Simulation summary

production of OH⁻ plus MoCl by dissociative attachment of a free electron to vapor-phase MoCl(OH); PBE0-D3(BJ)//ωB97X-D3(BJ) (remark: not checked against measurements); thermochemical threshold energy at 0 K 2.35 eV